Simulation summary

We ran DFT-HSE06 on Si2 Y2 Zn1 [No. 127] and found that its calculated VBM–CBM gap is 0.00 eV. When Cu4 Pd1 Zn1 [No. 12] is calculated with DFT-r2SCAN, the mean Bader effective charge Q$_B$ of Pd is -0.46 e, the mean Bader effective charge Q$_B$ of Cu is 0.03 e and the mean Bader effective charge Q$_B$ of Zn is 0.32 e. We ran r2SCAN+rVV10 on C$_5$H$_6$O$_6$U [No. 14] and found that its ⟨V$_{Bader}$⟩(U) is 14.8 Å^3, its ⟨V$_{Bader}$⟩(H) is 5.9 Å^3, its ⟨V$_{Bader}$⟩(C) is 7.1 Å^3 and its ⟨V$_{Bader}$⟩(O) is 16.7 Å^3. When C$_{16}$H$_{15}$Cl$_2$NO$_2$S [No. 2] is calculated with r2SCAN+rVV10, the electron mass 19° off the [111] direction is 1.8 m_e and the electron mass 9° off the [1$\bar{1}$$\bar{1}$] direction is 6.2 m_e. When Br6 Cs1 Na1 Np1 [No. 163] is calculated with r2SCAN+U, the net spin moment is 0.33 μB/atom. When Co2Ni4Zn [C2/m] is calculated with DFT-r2SCAN, the elastic tensor component C$_{46}$ is 7.3 GPa. When As1 Cl6 Tl3 [No. 14] is calculated with r2SCAN+rVV10, the ⟨V$_{Bader}$⟩(Tl) is 30.5 Å^3, the ⟨V$_{Bader}$⟩(As) is 14.0 Å^3 and the ⟨V$_{Bader}$⟩(Cl) is 30.4 Å^3. When O5 Pd1 Te2 [No. 15] is calculated with r2SCAN+rVV10, the Pd 4d orbital occupancy per atom is 8.6, the mean energy of the filled palladium 4d states measured from the valence band edge is -1.56 eV, the Te 5s orbital occupancy per atom is 1.4, the mean energy of the filled tellurium 5s states measured from the valence band edge is -9.02 eV, the Te 5p orbital occupancy per atom is 1.9 and the mean energy of the filled tellurium 5p states measured from the valence band edge is -5.30 eV. When O4 P1 V1 [No. 62] is calculated with r2SCAN+U, the mean atomic spin moment of vanadium including its induced spin density is 2 Bohr magnetons. When Au1 Fe2 N1 Ni1 [No. 123] is calculated with DFT-r2SCAN, the optical absorption per unit volume of a small spherical particle in water between 400 and 700 nm is 14 μm²/μm³ and the optical absorption per unit volume of a small spherical particle in water between 700 and 1350 nm is 5.3 μm²/μm³. When Ag2 F8 Ru1 Sr1 [No. 10] is calculated with DFT-r2SCAN, the K/G is 2.67, the longitudinal sound velocity is 3.70 km s⁻¹, the transverse acoustic velocity is 1.85 km s⁻¹, the mean sound velocity v$_m$ is 2.08 km s⁻¹, the θ$_D$ is 252 K and the minimum lattice contribution to the thermal conductivity is 0.68 W/m-K. We ran DFT-r2SCAN on HfIr2Cu [P4/mmm] and found that its bulk modulus K is 245 GPa.